[PBEsol+DMFT] Ni3InSnS2 (R-3m, no. 166), neutral In vacancy (V_In), 28-atom cell: max. long-lived d moment (PM state) = 0.071 μB, maximum equal-time d-shell moment = 0.988 μB
[rSCAN] ordered PbS0.25Te0.75 (100) (C2/m, no. 12), 21.8 Å film: EA = 4.27 eV
[DD-r²SCANH] β-strontium orthosilicate (P21/c, no. 14), Si-site Pd (Pd_Si), 1 in 4: calculated largest gap near EF = 3.998 eV, calculated occupied-unoccupied gap = 3.998 eV
[r2SCAN] Fr2AgBiCl6 (Fm-3m, no. 225), Bi-site Zn (Zn_Bi), 1 in 4 (remark: doubtful: a reported test of magnetic order or of stability may not show what is said of it): energy of substitution = 0.74 eV
[r²SCAN+rVV10] CrClBr2 (C2/m, no. 12), nanosheet, 1 layer: EA = 4.85 eV
[PET-OMat-S (machine-learned potential)] La2ZrRh4Sb3 (P-4m2, no. 115), neutral Sb vacancy (V_Sb) (4-fold site), 30-atom cell, from the pure elements: defect formation energy = 3.71 eV
[PBEsol] Ba2Se3 (I41md), (110) surface, 6.4 Å film: EA = 3.10 eV
[HSE06] Ta2NbRu (110) (Fm-3m, no. 225), 6.8 Å film: electron work function = 4.63 eV